DFT results

| formula | system | theory | remark | result |
|---|---|---|---|---|
| coherent, periodic multilayer of rock-salt-type MgO and BeO with layers parallel to (001) | 2 and 1 cation planes in turn, stress-free, space group Cm, pseudocubic axes a ≤ b | r2SCAN+rVV10 | this method missed its lab check; the rock-salt cell is probably only metastable; functionals give different forms of the rock-salt cell; functionals disagree on how polar it is | polar soft-mode frequency ωSM along a 441 cm^-1; soft-mode frequency along the b axis 441 cm^-1; frequency of the soft mode polarized along c 343 cm^-1; relative weight of the soft mode in the phonon part of the permittivity (E ∥ a) 0.14; proportion of the ionic dielectric response along b arising from the soft phonon 0.14; soft-mode share of the c-axis lattice permittivity 0.36 |
| perovskite BaZrO3 supercell of 8 formula units with 1 Zr replaced by Sc and 1 H added interstitially | most stable configuration found, stress-free, Pm symmetry, pseudocubic setting (a ≤ b ≤ c) | GGA-PBEsol | the same calculation in r2SCAN+rVV10 missed its lab check | polar soft-mode frequency ωSM along a 109 cm^-1; soft-mode frequency along the b axis 99 cm^-1; frequency of the soft mode polarized along c 120 cm^-1; relative weight of the soft mode in the phonon part of the permittivity (E ∥ a) 0.23; proportion of the ionic dielectric response along b arising from the soft phonon 0.37; soft-mode share of the c-axis lattice permittivity 0.11 |
| rock-salt MgO with 1 Nb for Mg and 3 Li for Mg in 16 formula units | lowest arrangement found, stress-free, space group Fmm2, pseudocubic axes a ≤ b ≤ c | r2SCAN+rVV10 | this method missed its lab check | polar soft-mode frequency ωSM along a 264 cm^-1; soft-mode frequency along the b axis 236 cm^-1; frequency of the soft mode polarized along c 236 cm^-1; relative weight of the soft mode in the phonon part of the permittivity (E ∥ a) 0.13; proportion of the ionic dielectric response along b arising from the soft phonon 0.14; soft-mode share of the c-axis lattice permittivity 0.14 |
| CaTiO3 (perovskite, 8 f.u. cell, 2 Bi in place of Ca, 2 Sc in place of Ti) | one SQS realization, zero-stress geometry, s.g. P1, a ≤ b ≤ c in pseudocubic notation | GGA-PBEsol | the same calculation in r2SCAN+rVV10 missed its lab check; the perovskite cell's tilts and polarity may come from its cation order; the cell is polar, so this may be a frozen ferroelectric's response | polar soft-mode frequency ωSM along a 159 cm^-1; soft-mode frequency along the b axis 102 cm^-1; frequency of the soft mode polarized along c 134 cm^-1; relative weight of the soft mode in the phonon part of the permittivity (E ∥ a) 0.12; proportion of the ionic dielectric response along b arising from the soft phonon 0.14; soft-mode share of the c-axis lattice permittivity 0.11 |
| (100) TiO2/GeO2 SL (anatase) | 3 and 1 cation planes in turn, stress-free, space group Pmma, the ideal anatase cell's axes | r2SCAN+rVV10 | this method missed its lab check | polar soft-mode frequency ωSM along a 267 cm^-1; soft-mode frequency along the b axis 267 cm^-1; frequency of the soft mode polarized along c 357 cm^-1; relative weight of the soft mode in the phonon part of the permittivity (E ∥ a) 0.56; proportion of the ionic dielectric response along b arising from the soft phonon 0.50; soft-mode share of the c-axis lattice permittivity 0.57 |
| perovskite phase of KNbO3 | (110) epilayer, -2% equibiaxial strain, Amm2, pseudocubic axes chosen so that a ≤ b | r2SCAN+rVV10 | this method missed its lab check; the cell is polar, so this may be a frozen ferroelectric's response; r2SCAN+rVV10 missed a lab check of how strain shifts anatase's soft mode | polar soft-mode frequency ωSM along a 239 cm^-1; soft-mode frequency along the b axis 239 cm^-1; frequency of the soft mode polarized along c 108 cm^-1; relative weight of the soft mode in the phonon part of the permittivity (E ∥ a) 0.39; proportion of the ionic dielectric response along b arising from the soft phonon 0.39; soft-mode share of the c-axis lattice permittivity 0.95 |
| Ca3Hf2O7 (Ruddlesden-Popper) | (001)-oriented film, 0% biaxial strain, Cmc2₁, axes of the ideal RP cell with a ≤ b | GGA-PBEsol | the same calculation in r2SCAN+rVV10 missed its lab check; r2SCAN+rVV10 missed a lab check of how strain shifts anatase's soft mode | polar soft-mode frequency ωSM along a 164 cm^-1; soft-mode frequency along the b axis 164 cm^-1; relative weight of the soft mode in the phonon part of the permittivity (E ∥ a) 0.10; proportion of the ionic dielectric response along b arising from the soft phonon 0.10 |
| Bi/K co-doped perovskite SrZrO3 (1 Bi_Sr + 1 K_Sr per 8 f.u.) | lowest-energy config. found, stress = 0, SG P1, pseudocubic a ≤ b ≤ c | GGA-PBEsol | the same calculation in r2SCAN+rVV10 missed its lab check; functionals give different space groups; the cell is polar, so this may be a frozen ferroelectric's response | polar soft-mode frequency ωSM along a 37 cm^-1; soft-mode frequency along the b axis 37 cm^-1; frequency of the soft mode polarized along c 37 cm^-1; relative weight of the soft mode in the phonon part of the permittivity (E ∥ a) 0.17; proportion of the ionic dielectric response along b arising from the soft phonon 0.36; soft-mode share of the c-axis lattice permittivity 0.11 |